| formula | case | method | alloy formation energy referenced to the corresponding SnPtSe₄ and SnPtS₄ sheets [meV per atom] |
|---|---|---|---|
| SnPtSe₃S | sheet | PBEsol | -1.786 |